DFT results

compound & symmetry & theory & result \\
\hline
tetragonal Ti$_{2}$CuZn$_{5}$ & I4/mmm & r²SCAN & ε$_{2}$ at 0.5 eV excluding the intraband (Drude) term 29; ε$_{2}$ at 0.75 eV excluding the intraband (Drude) term 22; ε$_{2}$ at 1 eV excluding the intraband (Drude) term 13; ε$_{2}$ at 1.25 eV excluding the intraband (Drude) term 17; ε$_{2}$ at 1.5 eV excluding the intraband (Drude) term 20; ε$_{2}$ at 2 eV excluding the intraband (Drude) term 20 \\
tetragonal ordered Sr$_{0.5}$Ca$_{2.5}$Cd$_{2}$ & P4/mmm & r²SCAN & ε$_{2}$ at 0.5 eV excluding the intraband (Drude) term 52; ε$_{2}$ at 0.75 eV excluding the intraband (Drude) term 17; ε$_{2}$ at 1 eV excluding the intraband (Drude) term 8.9; ε$_{2}$ at 1.25 eV excluding the intraband (Drude) term 7.5; ε$_{2}$ at 1.5 eV excluding the intraband (Drude) term 8.6; ε$_{2}$ at 2 eV excluding the intraband (Drude) term 6.2 \\
AlTi$_{4}$N$_{3}$ MAX phase & - & r²SCAN & ε$_{2}$ at 3 eV excluding the intraband (Drude) term 9.3; ε$_{2}$ at 5 eV excluding the intraband (Drude) term 9.6 \\
BaPd2PtAs2 & I4/mmm & r²SCAN & ε$_{2}$ at 3 eV excluding the intraband (Drude) term 8.8; ε$_{2}$ at 5 eV excluding the intraband (Drude) term 6.7 \\
orthorhombic VNiAl & Cmcm & r²SCAN & ε$_{2}$ at 3 eV excluding the intraband (Drude) term 17; ε$_{2}$ at 5 eV excluding the intraband (Drude) term 10 \\
Sc2Ni3RhSi4 & P-4m2 & r²SCAN & ε$_{2}$ at 0.5 eV excluding the intraband (Drude) term 32; ε$_{2}$ at 0.75 eV excluding the intraband (Drude) term 33; ε$_{2}$ at 1 eV excluding the intraband (Drude) term 22; ε$_{2}$ at 1.25 eV excluding the intraband (Drude) term 23; ε$_{2}$ at 1.5 eV excluding the intraband (Drude) term 21; ε$_{2}$ at 2 eV excluding the intraband (Drude) term 14 \\
monoclinic Mg$_{2}$Ag$_{2}$Zn$_{3}$ & C2/m & r²SCAN & ε$_{2}$ at 3 eV excluding the intraband (Drude) term 11; ε$_{2}$ at 5 eV excluding the intraband (Drude) term 1.9 \\
tetragonal MgGa$_{4}$Al$_{4}$ & I4/mmm & r²SCAN & ε$_{2}$ at 3 eV excluding the intraband (Drude) term 6.5; ε$_{2}$ at 5 eV excluding the intraband (Drude) term 1.1 \\
tetragonal Sc$_{2}$CuIn$_{8}$ & P4/mmm & r²SCAN & ε$_{2}$ at 3 eV excluding the intraband (Drude) term 15; ε$_{2}$ at 5 eV excluding the intraband (Drude) term 4.5 \\
tetragonal Ta$_{5}$Cu$_{4}$Ge$_{4}$ & I4/m & r²SCAN & ε$_{2}$ at 3 eV excluding the intraband (Drude) term 15; ε$_{2}$ at 5 eV excluding the intraband (Drude) term 12 \\
orthorhombic Mg$_{8}$PtIn$_{2}$ & Immm & r²SCAN & ε$_{2}$ at 0.5 eV excluding the intraband (Drude) term 70; ε$_{2}$ at 0.75 eV excluding the intraband (Drude) term 29; ε$_{2}$ at 1 eV excluding the intraband (Drude) term 20; ε$_{2}$ at 1.25 eV excluding the intraband (Drude) term 26; ε$_{2}$ at 1.5 eV excluding the intraband (Drude) term 46; ε$_{2}$ at 2 eV excluding the intraband (Drude) term 34 \\
Pd2Si & R-3m & r²SCAN & ε$_{2}$ at 3 eV excluding the intraband (Drude) term 8.4; ε$_{2}$ at 5 eV excluding the intraband (Drude) term 7.4 \\
tetragonal ThRh$_{2}$B$_{2}$C & I4/mmm & r²SCAN & ε$_{2}$ at 3 eV excluding the intraband (Drude) term 12; ε$_{2}$ at 5 eV excluding the intraband (Drude) term 7.0 \\
cubic HfPdAgIn & F-43m & r²SCAN & ε$_{2}$ at 3 eV excluding the intraband (Drude) term 11; ε$_{2}$ at 5 eV excluding the intraband (Drude) term 11 \\
CaCu3Ni4O12 & Im-3 & r2SCAN+U & ε$_{2}$ at 0.5 eV excluding the intraband (Drude) term 20; ε$_{2}$ at 0.75 eV excluding the intraband (Drude) term 21; ε$_{2}$ at 1 eV excluding the intraband (Drude) term 19; ε$_{2}$ at 1.25 eV excluding the intraband (Drude) term 11; ε$_{2}$ at 1.5 eV excluding the intraband (Drude) term 9.5; ε$_{2}$ at 2 eV excluding the intraband (Drude) term 7.7 \\
cubic CuRuO$_{3}$ & Im-3 & r2SCAN+U & ε$_{2}$ at 3 eV excluding the intraband (Drude) term 5.6; ε$_{2}$ at 5 eV excluding the intraband (Drude) term 6.5 \\
hexagonal CaTa$_{3}$S$_{6}$ & P6$_{3}$/mcm & r²SCAN & ε$_{2}$ at 3 eV excluding the intraband (Drude) term 8.9; ε$_{2}$ at 5 eV excluding the intraband (Drude) term 7.5 \\
tetragonal GdNi$_{2}$P$_{2}$ & I4/mmm & r²SCAN & ε$_{2}$ at 0.5 eV excluding the intraband (Drude) term 18; ε$_{2}$ at 0.75 eV excluding the intraband (Drude) term 29; ε$_{2}$ at 1 eV excluding the intraband (Drude) term 36; ε$_{2}$ at 1.25 eV excluding the intraband (Drude) term 26; ε$_{2}$ at 1.5 eV excluding the intraband (Drude) term 18; ε$_{2}$ at 2 eV excluding the intraband (Drude) term 15 \\
Sr5Ag2Au & I4/mcm & r²SCAN & ε$_{2}$ at 3 eV excluding the intraband (Drude) term 3.2; ε$_{2}$ at 5 eV excluding the intraband (Drude) term 3.2 \\
SrAg9Al2 & I41/amd & r²SCAN & ε$_{2}$ at 3 eV excluding the intraband (Drude) term 2.9; ε$_{2}$ at 5 eV excluding the intraband (Drude) term 4.5 \\
orthorhombic Y$_{3}$GaS$_{2}$ & Immm & r²SCAN & ε$_{2}$ at 0.5 eV excluding the intraband (Drude) term 17; ε$_{2}$ at 0.75 eV excluding the intraband (Drude) term 24; ε$_{2}$ at 1 eV excluding the intraband (Drude) term 22; ε$_{2}$ at 1.25 eV excluding the intraband (Drude) term 20; ε$_{2}$ at 1.5 eV excluding the intraband (Drude) term 14; ε$_{2}$ at 2 eV excluding the intraband (Drude) term 11 \\
VRuIr2 & P4/mmm & r²SCAN & ε$_{2}$ at 0.5 eV excluding the intraband (Drude) term 66; ε$_{2}$ at 0.75 eV excluding the intraband (Drude) term 53; ε$_{2}$ at 1 eV excluding the intraband (Drude) term 66; ε$_{2}$ at 1.25 eV excluding the intraband (Drude) term 70; ε$_{2}$ at 1.5 eV excluding the intraband (Drude) term 57; ε$_{2}$ at 2 eV excluding the intraband (Drude) term 43 \\
monoclinic Pt$_{2}$RhS$_{6}$ & C2/m & r2SCAN+rVV10 & ε$_{2}$ at 0.5 eV excluding the intraband (Drude) term 18; ε$_{2}$ at 0.75 eV excluding the intraband (Drude) term 20; ε$_{2}$ at 1 eV excluding the intraband (Drude) term 4.9; ε$_{2}$ at 1.25 eV excluding the intraband (Drude) term 3.4; ε$_{2}$ at 1.5 eV excluding the intraband (Drude) term 5.6; ε$_{2}$ at 2 eV excluding the intraband (Drude) term 9.0 \\
Ni4Pt3 & Immm & r²SCAN & ε$_{2}$ at 3 eV excluding the intraband (Drude) term 12; ε$_{2}$ at 5 eV excluding the intraband (Drude) term 5.2 \\
rhombohedral La$_{3}$Pt$_{8}$Zn & R3m & r²SCAN & ε$_{2}$ at 3 eV excluding the intraband (Drude) term 15; ε$_{2}$ at 5 eV excluding the intraband (Drude) term 9.3 \\
monoclinic NiRu$_{3}$P$_{8}$ & P2/m & r²SCAN & ε$_{2}$ at 3 eV excluding the intraband (Drude) term 16; ε$_{2}$ at 5 eV excluding the intraband (Drude) term 18 \\
tetragonal ScNi$_{8}$ & I4/mmm & r²SCAN & ε$_{2}$ at 3 eV excluding the intraband (Drude) term 14; ε$_{2}$ at 5 eV excluding the intraband (Drude) term 8.7 \\
YPd2Sn & P63/mmc & r²SCAN & ε$_{2}$ at 3 eV excluding the intraband (Drude) term 9.8; ε$_{2}$ at 5 eV excluding the intraband (Drude) term 9.7 \\
YScIr2 & Fm-3m & r²SCAN & ε$_{2}$ at 0.5 eV excluding the intraband (Drude) term 132; ε$_{2}$ at 0.75 eV excluding the intraband (Drude) term 88; ε$_{2}$ at 1 eV excluding the intraband (Drude) term 46; ε$_{2}$ at 1.25 eV excluding the intraband (Drude) term 30; ε$_{2}$ at 1.5 eV excluding the intraband (Drude) term 19; ε$_{2}$ at 2 eV excluding the intraband (Drude) term 9.7 \\
ZrTi & Amm2 & r²SCAN & ε$_{2}$ at 0.5 eV excluding the intraband (Drude) term 91; ε$_{2}$ at 0.75 eV excluding the intraband (Drude) term 69; ε$_{2}$ at 1 eV excluding the intraband (Drude) term 55; ε$_{2}$ at 1.25 eV excluding the intraband (Drude) term 43; ε$_{2}$ at 1.5 eV excluding the intraband (Drude) term 34; ε$_{2}$ at 2 eV excluding the intraband (Drude) term 26 \\
trigonal Y$_{2}$Sc$_{3}$S$_{4}$ & P-3m1 & r²SCAN & ε$_{2}$ at 0.5 eV excluding the intraband (Drude) term 121; ε$_{2}$ at 0.75 eV excluding the intraband (Drude) term 40; ε$_{2}$ at 1 eV excluding the intraband (Drude) term 18; ε$_{2}$ at 1.25 eV excluding the intraband (Drude) term 13; ε$_{2}$ at 1.5 eV excluding the intraband (Drude) term 11; ε$_{2}$ at 2 eV excluding the intraband (Drude) term 6.4 \\
hexagonal Sr$_{2}$Pd$_{3}$In$_{6}$ & P-62m & r²SCAN & ε$_{2}$ at 3 eV excluding the intraband (Drude) term 6.7; ε$_{2}$ at 5 eV excluding the intraband (Drude) term 4.1 \\